Computed values

Q: What does HSE06 give for MnGe2O4(AsO4) [P1]?
A: The energy of formation is -1.52 eV per atom.

Q: What does r²SCAN give for OsZrB4 [Pbam, no. 55]?
A: The energy of formation is -0.57 eV per atom.

Q: What does r²SCAN give for MoY2N3 [P-1, no. 2]?
A: The energy of formation is -1.40 eV per atom.

Q: What does r²SCAN give for GaFeIr2 [Fm-3m, no. 225]?
A: The energy of formation is -0.35 eV per atom.

Task: estimate the r²SCAN result for MoB2O6 [Cm, no. 8].
Answer: energy of formation -2.23 eV per atom

Q: What does r2SCAN+rVV10 give for Cs2ErInBr6 [C2/c]?
A: The energy of formation is -1.87 eV per atom.

Q: What does r2SCAN+U give for CoRuO5B [C2221, no. 20]?
A: The energy of formation is -1.59 eV per atom.

Q: What does r²SCAN give for Ti2Co3YN4 [C2/m, no. 12]?
A: The energy of formation is -1.08 eV per atom.

Task: estimate the r²SCAN result for Sn4FeLa2 [Amm2, no. 38].
Answer: energy of formation -0.57 eV per atom

Task: estimate the r2SCAN+rVV10 result for Ti6K5Te12 [C2/m, no. 12].
Answer: energy of formation -1.01 eV per atom

Q: What does r²SCAN give for TaMg4N4 [C2/m, no. 12]?
A: The energy of formation is -1.07 eV per atom.

Q: What does r2SCAN+rVV10 give for CoGaSe3 [P3m1]?
A: The energy of formation is -0.40 eV per atom.